When Y4Al2O (I4/mmm, no. 139) is calculated with DFT (PBEsol), the G_VRH is 32.99 GPa, the polycrystalline Young's modulus (Hill) is 85.86 GPa, the single-crystal elastic constant C11 is 154.2 GPa, the single-crystal elastic constant C12 is 43.39 GPa, the single-crystal elastic constant C13 is 36.23 GPa and the single-crystal elastic constant C33 is 115.5 GPa.
We ran r2SCAN meta-GGA on Mg2Zn3CdSe4Te2 (P1) and found that its G_VRH is 20.70 GPa, its polycrystalline Young's modulus (Hill) is 54.79 GPa, its Γ-point frequency of the computational cell's topmost phonon branch is 289.4 cm-1, its energy of mixing ΔE_mix (reference states: MgZn2Se2Te and MgCd2Se2Te, both in space group Cm) is 0.365 meV/atom, its ν_H is 0.324 and its polycrystalline P-wave velocity is 4.077 km/s.
We ran PET-MAD-S 1.6 (machine-learned potential) on Mg3BN3 (P4/mmm, no. 123) and found that its G_VRH is 50.08 GPa, its polycrystalline Young's modulus (Hill) is 131.7 GPa, its single-crystal elastic constant C11 is 275.6 GPa, its single-crystal elastic constant C12 is 26.24 GPa, its single-crystal elastic constant C13 is 42.78 GPa and its single-crystal elastic constant C33 is 292.9 GPa.
We ran SevenNet-0 (machine-learned potential) on ordered Mg0.75Hg0.25O (Cmmm, no. 65) and found that its G_VRH is 35.46 GPa, its polycrystalline Young's modulus (Hill) is 98.74 GPa, its ν_H is 0.392, its polycrystalline P-wave velocity is 5.659 km/s, its transverse wave speed c_T in a polycrystalline solid is 2.381 km/s and its Debye temperature Θ_D from the average sound velocity is 358.3 K.
We ran PET-OMat-S (machine-learned potential) on HfIrCu4 (F-43m, no. 216) and found that its G_VRH is 71.03 GPa, its polycrystalline Young's modulus (Hill) is 188.2 GPa, its single-crystal elastic constant C11 is 283.3 GPa, its single-crystal elastic constant C12 is 126.4 GPa, its single-crystal elastic constant C44 is 66.46 GPa and its ν_H is 0.325.
When Ni8Li3Cu (P-3m1, no. 164) is calculated with PET-OMat-S (machine-learned potential), the G_VRH is 59.11 GPa, the polycrystalline Young's modulus (Hill) is 153.2 GPa, the single-crystal elastic constant C11 is 257.0 GPa, the single-crystal elastic constant C12 is 88.39 GPa, the single-crystal elastic constant C13 is 52.33 GPa and the single-crystal elastic constant C33 is 233.3 GPa.
When Mo3RuCN3 (Pm, no. 6) is calculated with SevenNet-0 (machine-learned potential) (remark: doubtful: the cell is unstable against strain in DFT), the G_VRH is 57.94 GPa, the polycrystalline Young's modulus (Hill) is 161.3 GPa, the ν_H is 0.392, the polycrystalline P-wave velocity is 6.068 km/s, the transverse wave speed c_T in a polycrystalline solid is 2.559 km/s and the Debye temperature Θ_D from the average sound velocity is 394.8 K.
We ran PET-OMat-S (machine-learned potential) on Rb3Ag3Sb2 (R-3m, no. 166) and found that its G_VRH is 6.39 GPa, its polycrystalline Young's modulus (Hill) is 16.78 GPa, its single-crystal elastic constant C11 is 24.21 GPa, its single-crystal elastic constant C12 is 7.13 GPa, its single-crystal elastic constant C13 is 10.90 GPa and its single-crystal elastic constant C33 is 30.59 GPa.
We ran DFT (PBEsol) on YGe2TaO8 (I-4, no. 82) and found that its G_VRH is 83.64 GPa, its polycrystalline Young's modulus (Hill) is 221.9 GPa, its single-crystal elastic constant C11 is 387.1 GPa, its single-crystal elastic constant C12 is 170.6 GPa and its single-crystal elastic constant C13 is 134.2 GPa.
We ran PET-OMat-S (machine-learned potential) on Na3Ca3AsSb2 (P-62m) and found that its G_VRH is 24.49 GPa, its polycrystalline Young's modulus (Hill) is 59.17 GPa, its single-crystal elastic constant C11 is 64.15 GPa, its single-crystal elastic constant C12 is 16.48 GPa, its single-crystal elastic constant C13 is 17.96 GPa and its single-crystal elastic constant C33 is 71.27 GPa.
We ran PET-OMAD-S (machine-learned potential) on Ca4Ag (I4/m, no. 87) and found that its G_VRH is 12.36 GPa, its polycrystalline Young's modulus (Hill) is 31.42 GPa, its single-crystal elastic constant C11 is 34.02 GPa, its single-crystal elastic constant C12 is 14.91 GPa, its single-crystal elastic constant C13 is 16.01 GPa and its single-crystal elastic constant C33 is 46.10 GPa.
When Mg2Cd2S3Te (Cmmm, no. 65) is calculated with HSE06 hybrid DFT, the G_VRH is 36.95 GPa, the polycrystalline Young's modulus (Hill) is 94.49 GPa, the ν_H is 0.279, the polycrystalline P-wave velocity is 4.971 km/s, the transverse wave speed c_T in a polycrystalline solid is 2.753 km/s and the Debye temperature Θ_D from the average sound velocity is 330.1 K.